{"formula": "Ir5CaP2", "sg": "Immm", "xc": "DFT-r2SCAN", "volume [Å³ per atom]": 15.5}
{"formula": "TaMoRhPt", "sg": "Pmmm", "xc": "DFT-r2SCAN", "bare intraband plasma frequency ħω_p [eV]": 6.22, "smallest principal Drude plasma energy ħω_p [eV]": 5.98, "lowest plasmon energy [eV]": 13.71, "solar absorptance αs (opaque) [%]": 37, "T_lum (film thickness 10 nm) [%]": 11, "hyperbolic bandwidth [eV]": 0.00}